Simulation summary

1. ErCrO3 in Pnma: DFT (PBEsol) net magnetic moment μ 1.1 μB per atom
2. Mg₂RhAl₄Ge₂ in C2/m, monoclinic, neutral interstitial rhodium, 36-atom supercell: DFT (PBEsol) near-Fermi-level density of states (DOS, window half-width ≈ 0.4 eV) 0.227 states/eV per atom